Calculated properties

[HSE06] HfTa3V8 in No. 156, neutral antisite vanadium on the Ta sublattice (next to 1 Hf, 3 Ta and 12 V), 36-atom cell: density of states within about 0.4 eV of the Fermi energy = 1.009 states/eV per atom
[HSE06] Ba6PdAu2Ag in R3: density of states within about 0.4 eV of the Fermi energy = 0.575 states/eV per atom
[r²SCAN+SOC] BaSr4Ca4 in No. 139, neutral N interstitial (N_i), 27-atom cell: density of states within about 0.4 eV of the Fermi energy = 1.102 states/eV per atom
[GAM] MgZrAl in No. 189, Cd-for-Al substitution (CdAl) (next to 2 Al, 3 Mg and 6 Zr), 1 in 9: density of states within about 0.4 eV of the Fermi energy = 0.557 states/eV per atom